Calculated properties

Q: What does PBEsol give for CaTiPt₂Ge (I4̄m2)?
A: The elastic constant C33 is 212.8 GPa, the elastic constant C44 is 37.18 GPa, the Drude plasma energy (mean over directions) is 3.397 eV, the Drude plasma energy (in the basal plane) is 3.489 eV, the Drude plasma energy (along c) is 3.203 eV and the resistivity times mean free path, ρλ (mean over directions) is 15.33 10⁻¹⁶ Ω m².

Q: What does HSE06 give for W₈SiGe₃ (P422)?
A: The elastic constant C33 is 407.1 GPa, the elastic constant C44 is 128.3 GPa, the Poisson's ratio (Hill average) is 0.350, the longitudinal speed of sound in a polycrystal is 5.072 km/s, the transverse speed of sound in a polycrystal is 2.439 km/s and the elastic Debye temperature is 331.4 K.

Task: estimate the PBEsol result for Ni4CuAl3 (P4/mmm).
Answer: elastic constant C33 208.9 GPa, elastic constant C44 132.2 GPa and Poisson's ratio (Hill average) 0.332

Task: estimate the PBEsol result for V₃Au₂ (I4/mmm).
Answer: elastic constant C33 226.7 GPa, elastic constant C44 63.96 GPa, Poisson's ratio (Hill average) 0.372, longitudinal speed of sound in a polycrystal 4.615 km/s, transverse speed of sound in a polycrystal 2.084 km/s and elastic Debye temperature 286.7 K

Q: What does rev-vdW-DF2 give for LiSnP (P3m1)?
A: The elastic constant C33 is 33.99 GPa, the elastic constant C44 is 6.50 GPa, the Poisson's ratio (Hill average) is 0.286, the longitudinal speed of sound in a polycrystal is 3.532 km/s, the transverse speed of sound in a polycrystal is 1.932 km/s and the elastic Debye temperature is 227.8 K.

Q: What does r2SCAN+D3(BJ) give for GdHBr₂ (P6₃/mmc)?
A: The elastic constant C33 is 29.74 GPa, the elastic constant C44 is 7.07 GPa, the largest spin moment on one atom is 6.852 μB and the Poisson's ratio (Hill average) is 0.239.

Task: estimate the PBEsol result for Ti₃Zn₂Si (P4/mmm).
Answer: elastic constant C33 175.3 GPa, elastic constant C44 105.3 GPa, Poisson's ratio (Hill average) 0.331, longitudinal speed of sound in a polycrystal 5.800 km/s, transverse speed of sound in a polycrystal 2.919 km/s and elastic Debye temperature 399.5 K

Q: What does LDA give for Sn₃Ge₃Si₂ (P3m1)?
A: The elastic constant C33 is 144.6 GPa, the elastic constant C44 is 35.25 GPa, the Poisson's ratio (Hill average) is 0.233, the Vickers hardness (empirical estimate) is 6.259 GPa, the longitudinal speed of sound in a polycrystal is 4.788 km/s and the transverse speed of sound in a polycrystal is 2.824 km/s.

Q: What does HSE06 give for Sc₂GaSi₂ (P4/mbm)?
A: The elastic constant C33 is 190.8 GPa, the elastic constant C44 is 91.04 GPa, the Poisson's ratio (Hill average) is 0.218, the longitudinal speed of sound in a polycrystal is 6.877 km/s, the transverse speed of sound in a polycrystal is 4.132 km/s and the elastic Debye temperature is 526.3 K.

Task: estimate the PBEsol result for Sc2MoAl3 (R-3m).
Answer: elastic constant C33 229.0 GPa, elastic constant C44 77.70 GPa, Poisson's ratio (Hill average) 0.243, longitudinal speed of sound in a polycrystal 6.991 km/s, transverse speed of sound in a polycrystal 4.071 km/s and elastic Debye temperature 515.5 K

Q: What does HSE06 give for WTaTiC3 (P-6)?
A: The elastic constant C33 is 819.6 GPa, the elastic constant C44 is 84.84 GPa, the Poisson's ratio (Hill average) is 0.301, the longitudinal speed of sound in a polycrystal is 6.541 km/s, the transverse speed of sound in a polycrystal is 3.488 km/s and the elastic Debye temperature is 525.0 K.

Task: estimate the PBEsol result for HfTaNi₆ (P6̄m2).
Answer: elastic constant C33 400.9 GPa, elastic constant C44 69.18 GPa, Poisson's ratio (Hill average) 0.316, longitudinal speed of sound in a polycrystal 5.377 km/s, transverse speed of sound in a polycrystal 2.788 km/s and elastic Debye temperature 404.2 K

Task: estimate the PBEsol result for ZrAsP (P4/nmm).
Answer: elastic constant C33 255.8 GPa, elastic constant C44 31.48 GPa, Drude plasma energy (mean over directions) 4.804 eV, Drude plasma energy (in the basal plane) 5.620 eV, Drude plasma energy (along c) 2.466 eV and resistivity times mean free path, ρλ (mean over directions) 14.19 10⁻¹⁶ Ω m²

Task: estimate the LDA result for Sn3CGe2 (I-4m2).
Answer: elastic constant C33 117.3 GPa, elastic constant C44 53.15 GPa, Poisson's ratio (Hill average) 0.254, Vickers hardness (empirical estimate) 6.522 GPa, longitudinal speed of sound in a polycrystal 4.573 km/s and transverse speed of sound in a polycrystal 2.628 km/s

Q: What does PBEsol give for Ba₂HFCl₂ (P4̄m2)?
A: The elastic constant C33 is 58.43 GPa, the elastic constant C44 is 20.12 GPa, the Poisson's ratio (Hill average) is 0.298, the longitudinal speed of sound in a polycrystal is 3.931 km/s, the transverse speed of sound in a polycrystal is 2.109 km/s and the elastic Debye temperature is 249.1 K.

Q: What does PBEsol+U give for AgCuGa₂O₄ (P6̄m2)?
A: The elastic constant C33 is 453.6 GPa, the elastic constant C44 is 18.60 GPa and the Poisson's ratio (Hill average) is 0.352.